DFT results

1. Pb$_{3}$Se$_{2}$Te (space group C2/m), C2/m order: r2SCAN energy relative to the C2/c ordering -3.885 meV per atom